DFT results

beta-Si3N4 (space group P63/m), +2% biaxial strain in the (0001) plane, other dimensions held by DFT-PBEsol → hole eff. mass (directional harmonic avg.) 1.099 mₑ, half-trace of the in-plane stress tensor (compression negative) 11.15 GPa
HfO₅W (space group Pmc2₁, orthorhombic) by PBE+U (remark: doubtful) → hole eff. mass (directional harmonic avg.) 8.820 mₑ
Ba6SnSiO10 (space group I-42m) by DFT-PBE (remark: doubtful) → hole eff. mass (directional harmonic avg.) 1.148 mₑ
HfO₂Sr (space group R3m, rhombohedral) by TPSS (remark: doubtful) → hole eff. mass (directional harmonic avg.) 1.481 mₑ